Relaxed structures from a DFT study of these cases:
- a Ga vacancy with added 3 H near the interface of amorphous Al2O3 on amorphous InGaZnO4
- a Ga vacancy near the interface of amorphous Al2O3 on amorphous InGaZnO4

They can include metastable forms and reference structures, such as a clean host or a free molecule. Learned potentials proposed many of the starting structures, and made any amorphous part.

A periodic cell (Al52Ga19H3In20O158Zn20, charge +4, net moment 2 μB), relaxed in r2SCAN:
272
Lattice="11 0 0 0 11 0 0 0 25.6374" pbc="T T T"
O 0.259 9.899 0.241
Ga 8.3 3.688 0.29
O 7.537 9.44 0.258
In 2.562 3.864 0.516
Zn 6.927 0.216 0.704
Zn 3.534 0.483 0.656
O 5.683 7.156 0.738
Ga 5.666 5.228 1.028
In 9.398 9.063 1.01
O 8.977 5.242 1.119
In 10.933 6.099 1.074
In 3.513 7.426 1.125
O 5.804 3.145 1.174
O 1.359 7.692 1.15
O 3.822 5.299 1.384
O 9.08 2.585 1.586
Zn 10.968 2.871 1.674
O 3.279 9.857 1.692
O 0.416 0.944 1.775
O 3.143 2.107 1.752
Zn 1.419 9.62 1.831
O 0.923 4.46 2.195
O 5.757 0.183 2.433
O 9.698 7.478 2.445
Ga 5.563 2.031 2.547
O 8.761 10.541 2.48
O 6.378 5.423 2.808
Zn 8.5 5.761 2.94
Ga 10.333 0.267 3.087
O 4.204 7.706 3.112
Zn 8.663 2.828 3.408
Ga 2.726 1.947 3.524
O 0.412 9.712 3.516
In 4.178 9.875 3.553
O 6.99 2.072 3.788
O 1.195 6.738 3.817
Zn 4.915 4.627 3.877
Ga 1.415 4.887 3.944
In 6.072 7.257 3.936
Ga 10.784 7.917 3.854
O 4.489 2.626 3.982
In 7.314 10.917 4.123
O 9.301 4.387 4.343
O 1.553 2.994 4.425
O 2.864 0.39 4.529
O 9.997 1.457 4.453
Zn 3.005 7.079 4.575
O 5.946 9.318 4.598
O 3.21 5.119 4.655
O 7.952 6.851 4.728
Zn 1.506 9.883 5.151
Zn 10.725 3.197 5.334
O 3.095 8.826 5.341
Ga 5.773 2.409 5.445
O 6.18 4.22 5.458
O 8.695 10.133 5.489
O 10.528 8.102 5.625
O 0.758 4.856 5.906
In 8.121 5.033 5.935
O 5.189 6.767 5.851
O 6.6 0.899 5.974
In 8.543 8.237 6.348
In 9.837 0.565 6.45
In 2.647 3.982 6.42
In 4.906 8.681 6.541
Zn 2.826 0.852 6.589
Zn 0.061 6.484 6.576
O 4.296 2.589 6.741
O 0.765 10.646 6.772
O 9.776 2.681 7.02
Zn 5.489 5.256 7.065
O 9.189 6.341 7.267
O 4.31 10.603 7.263
O 1.753 2.356 7.37
O 6.877 8.759 7.57
O 1.224 7.519 7.681
In 6.586 10.859 7.751
O 7.204 4.543 7.881
O 3.682 5.262 7.915
Ga 0.79 9.245 8.03
O 8.567 0.5 8.158
Zn 2.889 7.087 8.275
In 8.084 2.64 8.525
Ga 4.428 2.246 8.556
O 6.18 1.759 8.746
In 0.234 3.059 8.664
O 4.365 8.226 8.698
O 10.073 9.167 8.761
Zn 8.56 5.573 8.984
Ga 3.899 10.091 9.063
O 2.04 9.723 9.308
O 3.501 0.931 9.415
O 9.444 3.882 9.589
O 10.966 1.274 9.696
Ga 3.805 5.09 9.812
O 5.748 10.216 9.791
Zn 1.653 0.519 9.906
O 1.701 3.954 9.926
In 6.184 8.092 9.942
In 9.434 10.99 10.037
O 4.32 3.354 10.054
O 8.082 7.154 10.084
O 5.423 6.013 10.151
Ga 9.782 8.005 10.151
O 2.558 6.46 10.286
Zn 6.192 1.052 10.617
O 8.089 1.519 10.604
H 6 5.476 10.713
H 2.947 7.226 10.729
O 10.466 6.555 10.98
Ga 2.813 2.891 11.115
O 9.685 9.433 11.381
In 1.016 5.278 11.529
O 2.125 1.321 11.69
In 9.185 2.817 11.765
H 3.043 10.858 11.846
Zn 8.755 6.28 12.012
O 3.312 9.906 11.952
O 5.994 8.437 12.07
O 2.975 4.341 12.234
O 5.26 1.129 12.255
O 10.955 3.629 12.307
O 8.108 4.563 12.338
Zn 5.237 10.189 12.502
O 4.395 6.682 12.66
O 10.101 1.037 12.81
O 3.288 7.152 12.861
Ga 0.891 1.343 13.059
Ga 9.87 9.063 13.176
O 8.527 7.732 13.316
Ga 2.183 9.371 13.311
O 0.656 8.323 13.358
O 0.667 5.644 13.614
Ga 5.99 2.009 13.658
O 7.826 2.241 13.763
Ga 6.813 8.331 13.761
O 5.822 3.84 13.855
Zn 3.943 4.29 13.852
Al 7.737 4.113 14.016
O 1.519 10.893 14.04
Al 0.102 4.05 14.115
O 6.446 10.13 14.118
O 1.147 2.626 14.289
Al 0.68 7.036 14.619
O 9.601 9.947 14.727
In 9.305 1.045 14.824
O 9.455 3.905 14.832
O 3.186 9.159 14.9
O 7.473 5.632 14.978
O 4.145 5.789 15.296
O 5.755 7.63 15.252
O 5.374 1.436 15.352
O 2.069 6.856 15.628
O 10.297 7.252 15.643
Al 3.76 7.579 15.559
O 3.205 3.498 15.679
Al 2.096 10.46 15.726
Al 6.256 10.914 15.684
Al 5.861 5.744 15.798
O 0.755 4.324 16.026
Al 8.718 6.494 15.988
Al 1.419 2.544 16.061
Al 2.457 5.124 16.093
Al 9.922 8.978 16.23
O 7.866 0.333 16.263
O 2.364 1.079 16.297
O 10.579 1.932 16.385
Al 4.672 2.755 16.396
O 8.242 8.219 16.355
O 0.624 9.63 16.357
Al 9.78 3.582 16.668
O 5.8 4.12 16.669
O 5.561 9.74 16.79
Al 6.593 8.229 16.957
O 8.086 2.833 17.248
O 8.931 5.17 17.169
O 6.627 6.395 17.381
O 3.963 7.705 17.369
Al 7.284 4.369 17.615
O 2.824 10.175 17.587
Al 7.917 1.181 17.811
O 2.543 5.262 17.845
O 4.345 2.017 17.934
Al 4.281 9.349 17.93
O 1.578 2.633 18.02
Al 2.692 1.121 18.142
Al 1.07 9.604 18.072
Al 2.756 6.894 18.433
O 10.189 9.117 18.412
O 10.346 3.529 18.47
O 1.409 7.985 18.605
O 6.499 0.542 18.654
O 9.378 0.825 18.733
Al 10.93 1.815 18.662
Al 1.174 4.338 18.651
O 6.763 8.519 18.729
O 0.957 0.231 18.789
O 0.133 5.775 18.848
Al 9.471 5.071 19.21
Al 7.218 6.792 19.171
O 7.484 4.77 19.326
O 8.963 6.866 19.328
Al 10.712 7.452 19.267
Al 5.159 1.546 19.484
Al 9.497 10.294 19.617
O 4.578 9.358 19.684
Al 6.412 9.981 19.835
O 3.394 0.902 19.855
O 3.487 6.738 20.007
O 1.889 4.261 20.35
O 0.489 1.915 20.424
O 5.976 6.404 20.388
O 6.018 2.823 20.468
O 8.033 10.192 20.517
Al 1.01 0.193 20.706
Al 6.174 4.635 20.815
Al 4.874 7.768 20.809
O 2.124 9.772 20.847
O 5.598 0.374 20.898
O 9.797 4.715 20.925
O 0.139 7.483 20.991
O 10.499 10.32 21.025
Al 3.798 10.515 20.966
Al 2.965 5.47 21.115
Al 1.308 3.002 21.48
O 6.231 8.804 21.481
O 4.397 4.576 21.677
Al 6.617 1.675 21.837
Al 0.065 5.791 21.818
Al 1.696 8.176 21.783
O 3.628 8.216 22.058
O 1.823 6.273 22.191
Al 7.628 9.63 22.153
O 8.287 2.334 22.252
O 7.216 4.844 22.317
Al 8.911 4.186 22.39
O 1.003 0.475 22.513
O 2.699 2.45 22.498
O 0.413 3.945 22.638
Al 10.634 10.229 22.847
O 3.887 10.939 22.773
Al 4.147 3.356 22.94
O 7.018 0.103 23.037
O 9.091 9.068 22.986
O 5.617 2.386 23.148
O 9.781 5.923 23.082
Al 2.47 0.845 23.307
O 0.804 8.869 23.274
Al 6.599 5.729 23.727
O 5.041 6.418 23.693
Al 4.141 7.88 23.687
Al 9.27 7.445 23.751
Al 5.37 10.798 23.757
Al 8.697 1.68 23.866
O 10.018 0.518 24.183
O 9.328 3.51 24.227
O 7.587 7.139 24.235
Al 0.115 3.891 24.337
O 5.357 9.098 24.277
O 4.044 3.423 24.714
O 2.831 8.033 24.823
O 2.137 0.514 24.966
Al 5.71 2.594 25.029
Al 1.045 8.386 25.008
O 6.688 4.562 25.114
O 7.501 1.918 25.187
O 1.026 5.111 25.2
O 10.279 7.643 25.2
Al 6.528 8.171 25.235
O 5.205 0.764 25.262
O 0.619 2.563 25.393
Al 0.434 0.727 25.511

A periodic cell (Al52Ga19H3In20O158Zn20, charge +4, net moment 2 μB), relaxed in r2SCAN:
272
Lattice="11 0 0 0 11 0 0 0 25.6374" pbc="T T T"
O 7.561 9.496 0.23
Ga 8.284 3.738 0.305
O 0.253 9.925 0.258
In 2.572 3.936 0.508
O 5.668 7.188 0.634
Zn 6.945 0.262 0.721
Zn 3.547 0.496 0.672
In 9.387 9.088 1.048
Ga 5.689 5.309 1.067
O 8.966 5.295 1.113
In 10.927 6.144 1.116
In 3.558 7.506 1.109
O 1.373 7.719 1.141
O 5.851 3.239 1.18
O 3.835 5.369 1.364
O 9.062 2.635 1.614
Zn 10.952 2.905 1.63
O 3.123 2.159 1.679
O 3.279 9.862 1.718
O 0.416 0.988 1.764
Zn 1.411 9.624 1.859
O 0.913 4.479 2.145
O 5.764 0.265 2.389
Ga 5.652 2.099 2.539
O 9.568 7.529 2.528
O 8.73 10.623 2.456
O 6.387 5.577 2.874
Zn 8.429 5.789 2.952
Ga 10.306 0.339 3.053
O 4.288 7.718 3.112
Ga 2.767 1.981 3.45
Zn 8.716 2.897 3.465
O 0.299 9.734 3.485
In 4.201 9.896 3.597
O 1.003 6.744 3.698
O 7.035 2.116 3.81
O 4.516 2.707 3.907
Zn 4.943 4.705 3.892
Ga 1.306 4.912 3.906
Ga 10.648 7.97 3.954
In 7.325 10.918 4.116
Zn 2.833 7.127 4.235
O 1.571 3.027 4.335
O 9.319 4.492 4.322
In 6.016 7.342 4.303
O 2.838 0.427 4.45
O 10.019 1.473 4.481
O 3.173 5.202 4.524
O 5.97 9.406 4.552
O 7.892 6.89 5.059
O 2.877 8.822 5.132
Zn 1.424 10.064 5.051
Ga 5.755 2.432 5.417
Zn 10.89 3.092 5.487
O 6.172 4.25 5.545
O 8.664 10.067 5.546
O 0.781 4.915 5.843
O 10.607 8.145 5.758
O 6.624 0.932 5.953
In 8.252 5.005 6.027
In 2.671 3.924 6.186
O 5.032 6.861 6.157
In 9.749 0.569 6.448
O 4.158 2.356 6.542
In 8.626 8.23 6.611
Zn 2.761 0.867 6.65
Zn 0.316 6.564 6.683
O 0.757 10.695 6.775
O 9.629 2.715 7.005
In 3.747 8.24 6.953
O 1.438 2.444 7.076
Zn 5.573 5.328 7.192
O 4.176 10.386 7.175
O 9.439 6.291 7.398
O 1.718 7.642 7.639
In 6.428 10.752 7.592
O 3.82 4.548 7.861
Ga 0.819 9.223 7.929
O 7.302 4.588 7.952
O 7.062 8.787 7.951
O 8.449 0.468 8.132
Ga 4.367 2.588 8.433
In 8.033 2.619 8.507
O 6.058 1.87 8.623
In 0.219 3.06 8.64
O 10.113 9.05 8.672
O 3.258 1.172 9.02
O 4.209 8.408 9.039
Ga 3.902 10.376 9.022
Zn 8.712 5.532 9.054
O 1.95 9.822 9.359
O 5.31 6.055 9.523
O 9.492 3.812 9.647
Ga 3.59 5.084 9.606
O 10.885 1.277 9.687
H 5.963 5.388 9.777
In 6.209 8.139 9.816
O 1.765 4.017 9.916
O 5.595 10.449 9.86
In 9.342 10.96 9.945
Zn 1.609 0.623 9.986
Ga 9.738 7.97 10.119
O 4.366 3.45 10.201
O 8.079 7.066 10.165
Zn 2.717 8.266 10.277
Zn 6.086 1.29 10.529
O 8.024 1.527 10.567
O 2.714 6.383 10.76
O 10.506 6.553 10.944
Ga 2.908 2.945 11.224
O 9.678 9.435 11.311
In 0.905 5.17 11.565
H 3.275 6.33 11.556
O 2.162 1.369 11.681
In 9.206 2.735 11.732
O 6.044 8.535 11.917
O 3.263 9.254 11.878
Zn 8.723 6.292 12.041
O 5.878 5.744 12.098
Zn 5.059 10.201 12.071
O 5.162 1.155 12.203
O 0.015 3.443 12.349
O 8.273 4.511 12.415
O 2.811 4.287 12.468
O 4.897 6.22 12.623
O 10.134 0.926 12.821
Ga 0.906 1.385 13.018
Ga 9.795 9.14 13.14
Ga 2.066 9.403 13.152
O 8.463 7.801 13.301
O 0.575 8.348 13.363
Ga 5.966 1.908 13.641
O 0.376 5.63 13.589
Ga 6.726 8.424 13.643
O 7.806 2.138 13.714
O 5.847 3.752 13.899
Zn 3.972 4.205 13.926
Al 7.755 4.016 14.032
O 1.647 10.905 14.023
O 6.161 10.134 14.111
Al 0.073 3.986 14.167
O 1.08 2.536 14.377
Al 0.607 7.018 14.576
H 4.192 9.612 14.62
O 9.596 9.964 14.741
In 9.34 1.079 14.843
O 9.436 3.697 14.89
O 3.35 9.162 14.868
O 7.52 5.575 14.969
O 5.749 7.601 15.201
O 4.184 5.724 15.343
O 5.35 1.422 15.375
O 2.119 6.85 15.417
Al 3.832 7.481 15.554
O 3.199 3.476 15.722
O 10.301 7.24 15.694
Al 2.067 10.511 15.745
Al 6.246 10.916 15.692
Al 5.913 5.698 15.786
O 0.77 4.344 15.982
Al 8.701 6.491 16.02
Al 1.433 2.558 16.118
Al 2.458 5.123 16.075
O 7.859 0.328 16.247
Al 9.92 8.973 16.233
O 2.377 1.093 16.335
O 0.648 9.611 16.331
Al 4.678 2.74 16.428
O 8.24 8.226 16.351
O 10.606 1.902 16.512
Al 9.739 3.526 16.731
O 5.818 4.096 16.691
O 5.541 9.713 16.766
Al 6.596 8.224 16.941
O 8.923 5.135 17.167
O 8.075 2.795 17.297
O 6.651 6.395 17.347
O 3.945 7.682 17.352
O 2.828 10.146 17.547
Al 7.287 4.335 17.646
Al 7.903 1.135 17.826
O 2.51 5.294 17.821
Al 4.282 9.326 17.934
O 4.347 2.016 17.966
O 1.598 2.665 18.038
Al 1.079 9.602 18.067
Al 2.694 1.135 18.181
O 10.2 9.125 18.391
O 10.343 3.533 18.498
Al 2.76 6.894 18.461
O 6.476 0.502 18.643
Al 10.921 1.804 18.633
O 1.409 7.979 18.587
O 9.37 0.803 18.741
Al 1.168 4.349 18.675
O 6.746 8.51 18.711
O 0.975 0.239 18.766
O 0.123 5.779 18.845
Al 9.469 5.077 19.23
Al 7.214 6.792 19.167
O 7.491 4.778 19.336
O 8.959 6.877 19.303
Al 10.712 7.454 19.261
Al 5.16 1.522 19.509
Al 9.494 10.281 19.624
O 4.569 9.339 19.681
Al 6.401 9.959 19.847
O 3.394 0.874 19.872
O 3.485 6.736 20.029
O 0.496 1.924 20.405
O 1.882 4.279 20.36
O 5.966 6.395 20.367
O 6.034 2.812 20.462
O 8.029 10.171 20.511
Al 1.007 0.207 20.704
Al 6.166 4.63 20.826
Al 4.879 7.753 20.841
O 2.091 9.771 20.82
O 5.604 0.359 20.902
O 9.791 4.74 20.941
O 0.137 7.49 20.982
O 10.496 10.335 21.023
Al 3.781 10.469 20.994
Al 2.962 5.473 21.142
Al 1.296 3.008 21.486
O 6.24 8.792 21.471
O 4.395 4.557 21.657
Al 6.632 1.675 21.846
Al 0.067 5.808 21.838
Al 1.678 8.199 21.788
O 3.622 8.311 22.038
O 1.831 6.309 22.2
Al 7.623 9.637 22.162
O 8.293 2.357 22.257
O 7.208 4.866 22.315
Al 8.898 4.215 22.407
O 1.005 0.49 22.505
O 2.689 2.467 22.501
O 0.424 3.982 22.637
O 3.881 10.967 22.776
Al 4.148 3.356 22.938
Al 10.625 10.255 22.854
O 7.019 0.121 23.026
O 9.094 9.093 22.986
O 5.616 2.389 23.143
O 9.785 5.957 23.093
Al 2.464 0.865 23.316
O 0.789 8.886 23.277
O 5.037 6.484 23.528
Al 6.58 5.781 23.711
Al 4.146 7.947 23.669
Al 9.275 7.476 23.769
Al 5.369 10.864 23.763
Al 8.716 1.728 23.88
O 10.021 0.545 24.179
O 9.327 3.551 24.224
O 7.579 7.188 24.204
Al 0.113 3.933 24.34
O 5.365 9.156 24.26
O 4.056 3.473 24.702
O 2.838 8.084 24.807
O 2.14 0.517 24.971
Al 5.717 2.654 25.034
Al 1.045 8.417 25.02
O 6.679 4.624 25.097
O 7.507 1.968 25.186
O 1.012 5.158 25.201
O 10.268 7.675 25.229
Al 6.55 8.24 25.211
O 5.206 0.821 25.265
O 0.611 2.583 25.362
Al 0.442 0.749 25.514

A periodic cell (Al52Ga19H3In20O158Zn20, charge +4, net moment 2 μB), relaxed in r2SCAN:
272
Lattice="11 0 0 0 11 0 0 0 25.6374" pbc="T T T"
O 7.57 9.495 0.226
Ga 8.297 3.731 0.301
O 0.269 9.927 0.252
In 2.579 3.938 0.507
O 5.668 7.183 0.621
Zn 6.967 0.264 0.728
Zn 3.567 0.509 0.679
In 9.4 9.094 1.04
Ga 5.698 5.306 1.06
O 8.966 5.304 1.077
In 10.931 6.145 1.118
In 3.563 7.497 1.116
O 1.383 7.72 1.146
O 5.872 3.242 1.183
O 3.846 5.36 1.377
O 9.075 2.646 1.623
Zn 10.968 2.908 1.637
O 3.123 2.169 1.674
O 3.289 9.873 1.719
O 0.422 0.988 1.763
Zn 1.421 9.628 1.858
O 0.913 4.491 2.157
O 5.785 0.28 2.394
O 8.733 10.627 2.446
O 9.572 7.526 2.511
Ga 5.7 2.114 2.554
O 6.384 5.589 2.867
Zn 8.416 5.786 2.913
Ga 10.308 0.339 3.051
O 4.277 7.714 3.12
Ga 2.786 2 3.446
Zn 8.76 2.904 3.487
O 0.301 9.731 3.477
In 4.204 9.901 3.593
O 1.006 6.75 3.729
O 7.07 2.127 3.832
O 4.534 2.713 3.905
Zn 4.926 4.72 3.873
Ga 1.299 4.912 3.928
Ga 10.633 7.967 3.947
In 7.318 10.921 4.116
O 1.597 3.039 4.335
O 9.308 4.548 4.279
Zn 2.829 7.146 4.27
In 5.999 7.345 4.324
O 2.841 0.444 4.453
O 10.04 1.473 4.483
O 3.173 5.218 4.555
O 5.96 9.41 4.556
O 7.871 6.922 5.079
O 2.909 8.858 5.144
Zn 1.412 10.046 5.054
Ga 5.755 2.457 5.425
Zn 10.992 3 5.538
O 6.165 4.274 5.523
O 8.659 10.071 5.522
O 10.58 8.148 5.745
O 6.542 0.911 5.938
O 0.775 4.894 5.864
In 8.267 5.032 5.997
O 5.022 6.886 6.192
In 2.69 3.99 6.254
In 9.738 0.544 6.454
Zn 2.791 0.893 6.537
O 4.161 2.403 6.58
In 8.609 8.251 6.623
Zn 0.302 6.566 6.662
O 0.73 10.688 6.76
O 9.66 2.673 7.006
In 3.738 8.275 6.99
O 1.483 2.416 7.055
Zn 5.595 5.332 7.18
O 4.082 10.474 7.283
O 9.437 6.302 7.393
O 1.712 7.658 7.563
In 6.355 10.782 7.615
O 3.866 4.593 7.941
O 7.318 4.58 7.906
O 7.037 8.826 7.949
Ga 0.814 9.218 7.909
O 8.386 0.469 8.109
In 8.023 2.617 8.486
Ga 4.371 2.656 8.466
O 6.042 1.888 8.627
In 0.215 2.962 8.641
O 10.097 9.034 8.635
Zn 8.707 5.518 9.03
O 4.216 8.409 9.061
Ga 3.845 10.393 9.137
O 3.298 1.279 9.342
O 1.956 9.755 9.357
O 10.826 1.159 9.603
O 9.471 3.786 9.625
Ga 3.743 5.199 9.713
O 5.442 6.084 9.685
In 6.216 8.163 9.824
O 5.587 10.461 9.889
In 9.24 10.925 9.925
O 1.686 3.736 9.956
Zn 1.474 0.446 10.07
H 6.075 5.455 10.055
O 8.08 7.08 10.117
Ga 9.756 7.947 10.082
O 4.407 3.517 10.255
Zn 2.736 8.108 10.313
Zn 6.061 1.325 10.534
O 8 1.524 10.577
O 2.551 6.259 10.573
Ga 2.923 2.644 10.961
O 10.455 6.542 10.975
O 9.687 9.419 11.278
In 0.946 5.165 11.409
O 2.063 1.209 11.715
In 9.178 2.778 11.699
O 3.245 9.367 11.781
O 6.04 8.511 11.934
Zn 8.649 6.288 11.968
Zn 5.082 10.2 12.065
O 5.161 1.157 12.219
O 10.937 3.56 12.326
O 8.155 4.527 12.348
O 4.731 6.117 12.515
O 2.845 3.789 12.564
O 10.089 0.977 12.817
O 3.914 6.937 12.864
Ga 0.856 1.308 13.059
Ga 9.809 9.063 13.086
Ga 2.088 9.448 13.098
H 2.217 3.321 13.177
O 8.456 7.768 13.279
O 0.621 8.346 13.307
O 0.73 5.593 13.535
Ga 5.986 1.915 13.64
Ga 6.733 8.415 13.647
O 7.824 2.168 13.747
O 5.896 3.762 13.874
Zn 4.094 4.249 13.93
Al 7.755 4.059 14.004
Al 0.084 4.047 14.106
O 6.181 10.136 14.114
O 1.577 10.867 14.066
O 1.192 2.623 14.262
Al 0.705 7.009 14.503
H 4.197 9.638 14.619
O 9.597 9.933 14.661
In 9.299 1.038 14.82
O 9.456 3.856 14.832
O 3.354 9.181 14.85
O 7.496 5.598 14.962
O 5.761 7.617 15.214
O 4.196 5.731 15.339
O 5.369 1.436 15.378
O 2.134 6.89 15.486
O 10.32 7.208 15.543
Al 3.848 7.5 15.55
O 3.212 3.487 15.715
Al 6.245 10.918 15.696
Al 5.921 5.726 15.821
Al 2.051 10.483 15.769
O 0.772 4.342 15.969
Al 8.741 6.461 15.955
Al 1.442 2.566 16.067
Al 2.463 5.135 16.072
Al 9.939 8.933 16.112
O 7.872 0.288 16.25
O 2.362 1.087 16.31
O 10.609 1.931 16.348
O 8.29 8.191 16.347
Al 4.686 2.75 16.433
O 0.612 9.599 16.355
Al 9.776 3.554 16.67
O 5.829 4.105 16.697
O 5.554 9.715 16.777
Al 6.637 8.235 16.949
O 8.937 5.147 17.148
O 8.106 2.79 17.232
O 6.647 6.412 17.369
O 3.968 7.682 17.352
O 2.815 10.135 17.535
Al 7.319 4.323 17.63
Al 7.929 1.141 17.809
O 2.526 5.285 17.819
Al 4.28 9.327 17.93
O 4.34 2.01 17.959
O 1.584 2.654 18.015
Al 1.05 9.587 18.099
Al 2.688 1.129 18.169
O 10.347 3.521 18.463
Al 2.781 6.89 18.455
O 10.234 9.115 18.494
O 6.498 0.525 18.634
O 1.428 7.963 18.591
O 9.4 0.812 18.723
Al 10.942 1.818 18.682
Al 1.184 4.349 18.667
O 6.803 8.529 18.713
O 0.986 0.247 18.772
O 0.132 5.769 18.847
Al 9.481 5.065 19.235
Al 7.236 6.797 19.162
O 7.515 4.752 19.323
O 8.975 6.855 19.328
Al 10.721 7.448 19.285
Al 5.165 1.52 19.503
Al 9.509 10.297 19.647
O 4.59 9.336 19.671
Al 6.422 9.966 19.843
O 3.398 0.863 19.862
O 3.511 6.734 20.024
O 0.516 1.932 20.424
O 1.906 4.275 20.351
O 5.991 6.391 20.357
O 6.04 2.808 20.457
O 8.038 10.213 20.524
Al 1.029 0.209 20.719
Al 6.183 4.625 20.814
Al 4.903 7.749 20.839
O 2.099 9.765 20.815
O 5.61 0.356 20.894
O 9.82 4.713 20.944
O 0.152 7.479 21
O 10.504 10.367 21.049
Al 3.795 10.459 20.993
Al 2.985 5.473 21.135
Al 1.328 3.018 21.495
O 6.266 8.791 21.46
O 4.415 4.556 21.651
Al 6.641 1.67 21.841
Al 0.091 5.797 21.849
Al 1.694 8.195 21.792
O 3.644 8.322 22.031
O 1.861 6.308 22.2
Al 7.638 9.642 22.164
O 8.303 2.353 22.25
O 7.221 4.865 22.305
Al 8.906 4.209 22.403
O 1.034 0.491 22.516
O 2.718 2.467 22.5
O 0.469 3.996 22.646
O 3.9 10.966 22.776
Al 4.17 3.362 22.939
Al 10.643 10.26 22.867
O 7.027 0.123 23.027
O 9.108 9.092 22.988
O 5.634 2.39 23.143
O 9.796 5.95 23.09
Al 2.491 0.87 23.325
O 0.808 8.888 23.279
O 5.051 6.487 23.506
Al 6.592 5.78 23.701
Al 4.159 7.947 23.666
Al 9.287 7.472 23.766
Al 5.383 10.864 23.769
Al 8.729 1.727 23.874
O 10.037 0.548 24.18
O 9.344 3.546 24.211
O 7.59 7.184 24.202
Al 0.126 3.938 24.343
O 5.378 9.154 24.258
O 4.071 3.477 24.703
O 2.852 8.075 24.808
O 2.16 0.525 24.978
Al 5.734 2.659 25.034
Al 1.06 8.415 25.021
O 6.682 4.616 25.084
O 7.526 1.97 25.186
O 1.023 5.163 25.206
O 10.283 7.676 25.224
Al 6.561 8.237 25.208
O 5.224 0.825 25.268
O 0.623 2.589 25.365
Al 0.459 0.754 25.517
